First-principles data

An O atom (bonded to 3 Ga; 3.59 Å from the defect) at interstitial H (charge -1; as H on metal; nearest metals Ga at 1.6 Å, Ga at 1.7 Å, Ga at 2.5 Å, Ga at 2.6 Å and Ga at 3.2 Å) in Ga2O3 with an amorphous structure was studied in r2SCAN (remark: not checked against measurements; a learned potential made the glass; usually not the lowest form at this charge; without the cell's charged background, about 0.2 eV higher per unit of positive charge; with the core hole its sign may differ), where its O 1s XPS binding energy shift (initial-state approximation) referenced to the mean of all O sites in the defect-free film equals 0.03 eV and its defect-induced initial-state shift in the O 1s binding energy of the same atom equals 0.05 eV.

a pair of neutral Mo and Re atoms in vacuum (different orbitals for different spins, lowest state found) was studied in scalar-relativistic r2SCAN (remark: spin-contaminated, so the true ground state's may differ), where its number of spin-up minus spin-down electrons with the atoms 0.4 Å apart equals 1, its number of spin-up minus spin-down electrons with the atoms 0.9 Å apart equals 1 and its number of spin-up minus spin-down electrons with the atoms 2 Å apart equals 1.

a (100)-oriented TiO2/ZrO2 superlattice in the rutile structure (alternating 5 and 1 cation layers, zero stress, space group P2, axes of the ideal rutile cell) was studied in LDA (remark: not checked against measurements; the rutile cell can't hold a distortion that may lower it; functionals disagree on how polar it is; the cell is polar, so this may be a frozen ferroelectric's response; its symmetry isn't settled; undoped rutile TiO2 comes out much too soft), where its polarization P from ionic displacements and formal charges equals 3.0 μC/cm².

A Zn atom (neighbours O at 1.93, 1.98, 2.01 and 2.11 Å; H at 1.67 Å; nearest metal In at 2.95 Å; 1.67 Å from the defect) at interstitial H (charge 0; as H on metal; nearest metals Zn at 1.7 Å, Zn at 1.7 Å, Zn at 2.4 Å, Zn at 2.5 Å and Zn at 2.9 Å) in indium zinc oxide (amorphous, 1 In per 5 Zn) was studied in r2SCAN (remark: a learned potential made the glass; the structure isn't a minimum in HSE06; the isotropic part lacks core polarization; this form is never the stable one in HSE06), where its isotropic HFCC of ⁶⁷Zn equals -45.6 MHz, its principal ⁶⁷Zn HFCC (smallest in magnitude) equals -25.9 MHz, its ⁶⁷Zn hyperfine tensor eigenvalue of second-largest magnitude equals -49.7 MHz and its principal ⁶⁷Zn HFCC (largest in magnitude) equals -61.4 MHz.

Within PBEsol, Hf0.5Zr0.5O2:Lu (Pca2₁, 6.25% cation-site substitution, 1.56% of O sites vacant for charge balance) (stress-free, Hf15Zr15Lu2O63 SQS supercell, one configuration) (remark: not checked against measurements) is found to have an ε∞ (mean) of 5.25.

An In atom (bonded to 5 O; to 6 O without the defect; 2.33 Å from the defect) at an O vacancy (charge +2; the missing O was bonded to 2 In and 1 Zn; nearest metals In at 2.1 Å, Zn at 2.2 Å, In at 2.3 Å, Zn at 2.9 Å and In at 2.9 Å) in indium zinc oxide (amorphous, 1 In per 1 Zn) was studied in r2SCAN (remark: not checked against measurements; a learned potential made the glass; without the cell's charged background, about 0.2 eV higher per unit of positive charge; with the core hole its sign may differ), where its In 1s XPS binding energy shift (initial-state approximation) referenced to the mean of all In sites in the defect-free film equals 0.29 eV and its defect-induced initial-state shift in the In 1s binding energy of the same atom equals 0.48 eV.

Within LAK on r2SCAN geometries, InP (F-43m) with Mg on 6.25% of the In sites (1.2×10²¹ cm⁻³) (periodic array of neutral dopants, at the undoped r2SCAN+rVV10 lattice, no spin-orbit coupling) (remark: the same calculation in HSE06 missed its lab check) is found to have a doping-induced increase in optical bandgap of 0.544 eV, a m*h,opt of 0.613 mₑ and a ħω_p of 1.66 eV.

the MnF2⁺ + F + 2e⁻ channel in electron ionization of gaseous MnF3 was studied in CCSD(T)//ωB97X-D3(BJ) (remark: not checked against measurements), where its thermochemical threshold at 0 K equals 14.39 eV.

Within PBEsol on r2SCAN+rVV10 geometries, SrHfO3 in the perovskite structure with 1 Y and 1 F substituting for Hf and O, respectively, per 8 f.u. (zero-stress geometry in P1, lowest-energy atomic arrangement found, axes chosen so that apc ≤ bpc ≤ cpc) (remark: not checked against measurements) is found to have an avg. Y Born effective charge (BEC, aa component) of 3.64 e, an average Z*bb(Y) of 4.40 e, an avg. Y Born effective charge (BEC, cc component) of 4.48 e, an avg. O Born effective charge (BEC, aa component) of -2.60 e, an average Z*bb(O) of -2.72 e and an avg. O Born effective charge (BEC, cc component) of -2.72 e.

Within PW6B95-D3(BJ)//ωB97X-D3(BJ) (ωB97X-V for some structures), the homogeneous gas reaction in which MoOF4 and AlH(CH3)2 swap ligands to yield MoH(O)F3 and Al(CH3)2F (remark: not checked against measurements) is found to have a TS enthalpy at 298 K relative to separated reactants (singlet pathway, step 2 of 2) of -101.0 kJ mol⁻¹.

Within B2GP-PLYP-D3(BJ)//ωB97X-D3(BJ), the gas-phase dissociative electron attachment e⁻ + SiH3(OtBu) → SiH3 + OtBu⁻ (remark: not checked against measurements) is found to have a thermochemical threshold at 0 K of 2.94 eV.

Within PBEsol on rescaled r2SCAN geometries, the V_Ru–Cl complex in cubic AlRu (Pm-3m) (Cl with 8 Al and 3 Ru neighbors, including Ru vacancy formation, chemical potentials from gaseous Cl2 for Cl and the pure element for Ru) (remark: not checked against measurements) is found to have a dissolution energy neglecting zero-point vibrations of 2.66 eV and an energy of dissolution (r2SCAN ZPVE included) of 2.67 eV.

Within PBE0-D3(BJ), gaseous BMe2(NHMe) is found to have a distance from the central B to the ligand C atom of 1.582 Å, a distance from the central B to the ligand N atom of 1.399 Å, an IAO atomic charge at the B centre of 0.34 e and a QTAIM charge on the central B of 2.06 e.

Within HSE06 on r2SCAN geometries, an O atom (bonded to 2 In and 1 Zn; 3.52 Å from the defect) at an O vacancy (charge +2; the missing O was bonded to 2 In, 1 Ga and 1 Zn; nearest metals Ga at 2.2 Å, Zn at 2.4 Å, In at 2.4 Å, In at 3.0 Å and Zn at 3.4 Å) in InGaZnO4 with an amorphous structure (remark: such values missed their lab check; a learned potential made the glass) is found to have a ¹⁷O quadrupolar coupling constant C_Q of 4.17 MHz.

Within r2SCAN, the C(O)–N(O) pair in baddeleyite (O2Zr) (most stable geometry for each charge state) (remark: not checked against measurements) is found to have a minimum principal component of the elastic dipole tensor, charge state +1, Fermi level at the valence band maximum (positive for expansion) of -4.1 eV, a second-largest principal value of the elastic dipole tensor Pij at q = +1 with the Fermi level at the valence band edge (positive sign for expansion) of 2.7 eV and a largest principal value of the elastic dipole tensor in charge state +1 with the Fermi level at the VBM (positive for lattice expansion) of 5.1 eV.

Within r2SCAN+rVV10 on rescaled rev-vdW-DF2 geometries, H_Si in NiSi2(111) (Si termination, depth 1.4 Å) (H sits at the side of the vacancy, whose formation is included) (remark: the same calculation in rev-vdW-DF2 missed its lab check on pure metals) is found to have a substitution energy (H taken from gaseous ½ H2, Si returned to solid Si) of 1.55 eV and a seg. energy (ref. like site at depth 4.6 Å, negative favors this site) of 0.48 eV.

antipolar orthorhombic Pbca ZrO2 with a barium cation fraction of 3.12% and a compensating oxygen-vacancy concentration of 1.56% of O sites (-1% biaxial strain relative to the polar phase's (111) plane, lowest-energy orientation for this phase, one Zr31BaO63 SQS cell) was studied in LDA (remark: not checked against measurements), where its pseudocubic short-axis length equals 4.983 Å, its intermediate pseudocubic lattice parameter equals 5.048 Å and its pseudocubic long-axis length equals 5.211 Å.

Within HSE06, half-Heusler MgNiBi (F-43m) (r2SCAN structure) is found to have a Sharvin conductance per unit area through the (001) plane of 0.666 ×10¹⁵ S/m², a Sharvin conductance per unit area through the (110) plane of 0.655 ×10¹⁵ S/m² and a Sharvin conductance per unit area through the (111) plane of 0.683 ×10¹⁵ S/m².

O vacancy with added N near the amorphous HfO2/amorphous In3GaZn2O8 interface (at a depth of 0.0 Å in amorphous HfO2 from interface 2) was studied in HSE06 (remark: one site in one model; one charge is only metastable; the glass itself may hold the carrier; includes a wider rearrangement of the stack; this method missed its lab check), where its (+2/+1) charge transition level above the VBM of amorphous In3GaZn2O8 equals 2.30 eV.

Within PBEsol on HSE06 geometries, interstitial N in diamond cubic Si (Fd-3m) (charge 0, spin 1/2, about Cs symmetry, nucleus: N with 3 Si at 1.73 to 1.78 Å, part of the defect, 1.73 Å from the atom with the most spin) is found to have a quadrupolar coupling constant CQ for nitrogen-14 of -2.20 MHz and a local spin population from Voronoi analysis of 0.013 electrons.

Within r2SCAN with HSE06 band edges + a hydrogenic model with r2SCAN's band mass, F(O) in bixbyite In2O3 (Ia-3) (at the chemical-potential limit giving the lowest formation energy, Δμ(F) = -3.83 eV, Δμ(O) = -3.07 eV (elemental references)) (remark: not checked against measurements) is found to have a defect formation energy of the 0 charge state for EF at the valence band edge of -0.31 eV.

An inhibitor layer of N,N-dimethylaniline (bound by PhNMe2 → C8H10N* + ½ H2) on clean Mo(110) surface (1.54 nm² supercell) was studied in r2SCAN+rVV10 (remark: this method missed its lab check on layers' densities and losses), where its mean reaction energy of the molecules added between 0 and 0.7 per nm² equals -3.55 eV, its mean reaction energy of the molecules added between 0.7 and 1.3 per nm² equals -3.16 eV and its mean reaction energy of the molecules added between 1.3 and 2 per nm² equals -2.63 eV.

Within ωB97M-V//r2SCAN+rVV10, an inhibitor layer of 1,2-ethanedithiol (bound by ethanedithiol + NH2* → C2H5S2* + NH3) on amorphous Si3N4 with 4.3×10¹⁴ cm⁻² NH2 and 4.3×10¹⁴ cm⁻² NH (1.16 nm² supercell) (remark: r2SCAN+rVV10 missed its lab check on layers' densities and losses; one patch of a glass that a learned potential made; the slab has a lower form; this layer may not form) is found to have a mean reaction energy of the molecules added between 0 and 0.9 per nm² of -0.49 eV, a mean reaction energy of the molecules added between 0.9 and 1.7 per nm² of -0.40 eV, a mean reaction energy of the molecules added between 1.7 and 2.6 per nm² of -0.46 eV, a mean reaction energy of the molecules added between 2.6 and 3.4 per nm² of 0.01 eV and a mean reaction energy of the molecules added between 3.4 and 4.3 per nm² of 0.26 eV.

Within harmonic transition-state theory on optB88-vdW//rev-vdW-DF2, the reaction CNH2* → CNH* + H* on Al/Rh-terminated RhAl(110) (remark: the same calculation in rev-vdW-DF2 missed its lab check on barriers; a much lower path may exist) is found to have a log10 of the forward rate constant in s⁻¹ at 200 °C of 0.6, a log10 of the forward rate constant in s⁻¹ at 300 °C of 2.8, a log10 of the forward rate constant in s⁻¹ at 400 °C of 4.3 and a common logarithm of the rate constant of the back reaction in s⁻¹ per site, at 300 °C and unit coverages of -1.5.

Within r2SCAN with HSE06 band edges, Co(i) in zincblende SeZn (remark: a lower state may be missing; less sure for a partly filled d or f shell; the host's gap may be too narrow) is found to have a (2+/+) charge transition level above the VBM of 0.42 eV and a (2+/+) charge transition level below the CBM of 2.00 eV.

Within rev-vdW-DF2 on r2SCAN+rVV10 geometries, one H2 molecule on free-standing monolayer 1H-MoS2 with O in place of one S of the upper face (remark: r2SCAN+rVV10 missed its lab check on the few such cases measured) is found to have an adsorption energy (in its physisorption well on the upper side, negative if bound) of -0.087 eV.

Within PBEsol, wurtzite ZnO with 50% Mg on the cation sublattice ((0001) growth plane, +2% biaxial strain, disorder represented by a single quasi-random Zn24Mg24O48 supercell) (remark: the same calculation in r2SCAN+rVV10 missed its lab check) is found to have a high-frequency dielectric constant perpendicular to the c axis of 3.78 and an optical dielectric constant along the c-axis of 3.88.

Zr(Al) in cubic AlNi (Pm-3m) was studied in optB86b-vdW on r2SCAN geometries (remark: not checked against measurements), where its dissolution energy of Zr with elemental bulk Zr and Al as reference states equals 0.99 eV.

the reaction Co(CH2CHCH2)* → Co* + CH2CHCH2* on Al/Co-terminated CoAl(110) was studied in rev-vdW-DF2 (remark: this method puts whole depositions too far uphill; the program warned about an electronic state), where its energy change of the surface reaction, each species adsorbed on its own equals -0.04 eV.

Within transition-state theory on optB88-vdW//r2SCAN+rVV10, the reaction Zr(NMe2)4 → Zr(NMe2)3* + NMe2* (Zr(NMe2)4 = tetrakis(dimethylamido)zirconium) on clean Cu(111) surface (supercell area 0.88 nm², p_gas = 10 Pa) (remark: r2SCAN+rVV10 missed its lab check on sticking probabilities; crowded by its periodic images) is found to have a log10 of the first-order rate constant for reaction of the adsorbed species, in s⁻¹, at 250 °C of 6.9.

HF-adsorbed a-Al2O3 (7.2 HF/nm², initially bare surface) (1.11 nm² surface cell) was studied in r2SCAN+rVV10 (remark: a rebuilt layer, which a real surface needn't reach; from a provisional projection; one patch of a glass that a learned potential made), where its average ICOHP of the F-Al bonds for added F coordinated to 1 Al equals -7.46 eV and its average covalent bond order ICOBI between F and Al for newly added F bonded to 1 Al equals 0.61.

Within PBE0-D3(BJ)//ωB97X-D3(BJ), the gas-phase ion-pair formation e⁻ + MoCp2Cl2 → MoCpCl2⁺ + Cp⁻ + e⁻ (remark: not checked against measurements) is found to have a thermochemical threshold at 0 K of 7.94 eV.